Simulation summary

* α-Al2O3 in R-3c, Hf on Al's site, charge 0, spin 1/2, about C3 symmetry, nucleus: Al with 6 O at 1.85 to 1.99 Å, 5.02 Å from the atom with the most spin, mean of 3 alike: PBEsol on HSE06 geometries (remark: the isotropic part lacks core polarization) isotropic component of the aluminum-27 hyperfine interaction 14.6 MHz, axial part b of the aluminum-27 hyperfine interaction (A∥ = A_iso + 2b) 0.36 MHz
* w-aluminum nitride, Al_N defect, charge -1, spin 1/2, about Cs symmetry, nucleus: Al with 3 N at 1.89 to 1.90 Å and 1 Al at 2.25 Å, 2.25 Å from the atom with the most spin: PBEsol on HSE06 geometries (remark: the isotropic part lacks core polarization) isotropic component of the aluminum-27 hyperfine interaction -18.7 MHz, axial part b of the aluminum-27 hyperfine interaction (A∥ = A_iso + 2b) -0.74 MHz